When an O atom (bonded to 1 In, 1 Ga and 1 Zn at 1.85 to 2.10 Å) in underdense amorphous InGaZnO4 of density 5.53 g/cm³ (non-defective cell, melt-quench realization 4) is calculated with LAK on r2SCAN geometries (remark: such values missed their lab check; a learned potential made the glass), the ¹⁷O quadrupole coupling C_Q (eQV_zz/h) is 4.60 MHz.